First-principles data

Formula  Space group  System  Functional  Remark  Electron effective mass m* [m_0]
CCsFO₃Sr  P6̄m2  biaxially strained by -3% in the (112̄0) plane  r2SCAN  -  0.53
InSbF6  C2/m  +3% uniaxial strain along [100]  HSE06  -  0.49
strontium zinc oxide (Sr₂ZnO₃)  P3̄m1  -  PBEsol  -  0.32
Cd₆S₂SeTe₃  P3m1  -  r2SCAN  -  0.11
GeSe2  I-42d  -  LAK  -  0.71
Ca₂HgI₂O₂  C2/m  -  PBEsol  -  0.38
Cs₂FNbO₃  I4mm  -  HSE06  doubtful  0.46
Ba3RhC3N3  P63/m  +1.6% uniaxial strain along [11-20]  PBEsol  -  0.75
tetragonal CHN  I4mm  -  r2SCAN+D4  -  1.02
AsTe₃Tl₃  R3m  -  r2SCAN  -  0.30
calcium scandium silver sulfide (Ca₂ScAgS₄)  P2/m  -  r2SCAN  doubtful  0.62
Ag₂BaSeSiTe₃  Cmm2  -  HSE06  -  0.23
aluminum zinc tin nitride (Al₂ZnSnN₄)  Pm  -  PBEsol  -  0.17
YLa2O4Cl  P4/mmm  -  HSE12s  -  0.60
LiCN  Pnma  -  HSE06  -  1.33
C₆H₂₂Br₄N₂Sn  P1̄  pressure: 2 GPa  EV93  -  1.33